KTlWF6 (P-31c) by r2SCAN+U -> V/N 19.6 Å3/atom
Rb₄SrU₃O₁₂ (#229) by DFT-HSE06 -> calculated Eg^SOC 3.15 eV
MgRhAu (#8) by DFT-r2SCAN -> imaginary part of the dielectric constant due to interband transitions at 0.5 eV 74, imaginary part of the dielectric constant due to interband transitions at 0.75 eV 49, imaginary part of the dielectric constant due to interband transitions at 1 eV 35, imaginary part of the dielectric constant due to interband transitions at 1.25 eV 26, imaginary part of the dielectric constant due to interband transitions at 1.5 eV 20, imaginary part of the dielectric constant due to interband transitions at 2 eV 16
CuAlGeS₄ (#82) by DFT-HSE06 -> calculated E_gap 2.94 eV
SrCu₂Sn (#166) by DFT-r2SCAN -> V/N 22.8 Å3/atom
Zr₃RuRh₂Ga₃ (#189) by DFT-r2SCAN -> plasma frequency ωp 2.62 eV, rms Fermi velocity ⟨v_F²⟩^(1/2) 2.77 ×10⁵ m/s, interconnect figure of merit ρλ 22.7 ×10⁻¹⁶ Ω m², minimum unscreened plasma frequency 2.34 eV, maximum plasma frequency 2.75 eV, resistivity–mean free path product along the best axis 21.0 ×10⁻¹⁶ Ω m²
BaIrGa (#129) by r2SCAN+rVV10 (remark: metallic, and in good metals electrons carry most of the heat) -> B/G ratio 1.58, longitudinal acoustic velocity 2.73 km s⁻¹, shear-wave speed cs 1.60 km s⁻¹, Debye velocity 1.78 km s⁻¹, Debye temperature (ΘD) 178 K, minimum lattice thermal conductivity 0.38 W m⁻¹ K⁻¹
Cd2TeS (R3m) by r2SCAN+rVV10 -> band gap pressure coefficient 14.4 meV/GPa, calculated derivative of the band gap with respect to ln V -0.72 eV, calculated derivative of the smallest direct gap with respect to ln V -0.72 eV, incompressibility K 50.1 GPa
CaPdAg₄ (#216) by DFT-r2SCAN -> mean Bader charge on calcium atoms 1.43 e, mean Bader charge on palladium atoms -0.54 e, mean Bader charge on silver atoms -0.22 e
Mg₂ZnGa₃ (#69) by DFT-r2SCAN -> density of electronic states at εF 0.29 per eV per atom
C17H19IrOS (P-1) by r2SCAN+rVV10 -> mean Bader charge on iridium atoms 0.59 e, mean Bader charge on hydrogen atoms 0.04 e, mean Bader charge on carbon atoms 0.00 e, mean Bader charge on oxygen atoms -1.20 e, mean Bader charge on sulfur atoms -0.20 e
Sc₂CoPd (#123) by r2SCAN + SOC -> orbital magnetic moment of cobalt with spins along c 0.050 μ_B, Co orbital moment for magnetization along the a axis 0.048 μ_B
C13H20N2O5 (C2/c) by DFT-HSE06 -> calculated E_gap 4.40 eV
Sr₃Rh₂Bi₄ (#12) by r2SCAN+rVV10 -> imaginary part of the dielectric constant due to interband transitions at 3 eV 11, imaginary part of the dielectric constant due to interband transitions at 5 eV 7.1
SiSe (Imma) by r2SCAN+rVV10 -> in-plane effective electron mass m*e,∥ 0.20 m_0, density-of-states mass of conduction electrons 1.1 m_0, Nc at 300 K 2.8e+19 per cm³, splitting between the lowest and second-lowest conduction bands 1.23 eV, hole effective mass mp* 0.47 m_0, effective mass of holes within the layers 0.36 m_0
LaAu5Ga2Sn (P4/mmm) by DFT-r2SCAN -> NN Ga–Ga separation 2.50 Å, Au–Ga nearest-neighbor distance 2.57 Å, NN Au–Au separation 2.98 Å, Au–Sn nearest-neighbor distance 2.98 Å, La–Au nearest-neighbor distance 3.35 Å